{"formula": "AuC2N3", "sg": "Cmcm, orthorhombic", "case": "(001) biaxial strain, ε∥ = +2.4%, ε⊥ = 0", "xc": "DD-RSH-CAM", "remark": "doubtful: the step to a band edge, which was taken from another method's bands, may not hold here", "calculated E_gap [eV]": 4.96}
{"formula": "ordered SrCaMgAs1.5P0.5", "sg": "Cm, monoclinic", "xc": "HISS", "calculated E_gap [eV]": 1.94}
{"formula": "Na4BrF3", "sg": "Pm-3m, cubic", "xc": "TPSSh", "calculated E_gap [eV]": 6.52}
{"formula": "Sn2Bi2STe4", "sg": "P-3m1", "xc": "PBE0", "calculated E_gap [eV]": 1.30}
{"formula": "Hg4S2SeTe", "sg": "Cm", "case": "on the lattice of Pb4S2SeTe", "xc": "HSE06", "calculated E_gap [eV]": 0.00}
{"formula": "Ga7NP6", "sg": "I-4m2, tetragonal", "xc": "r2SCAN+rVV10", "calculated E_gap [eV]": 1.22}
{"formula": "LaIr2Ga2", "sg": "I4/mmm, tetragonal", "xc": "WC", "calculated E_gap [eV]": 0.00}
{"formula": "NbGa3", "sg": "I4/mmm, tetragonal", "case": "+1.6% strain along the [001] axis, no transverse cell relaxation", "xc": "HSEsol", "calculated E_gap [eV]": 0.00}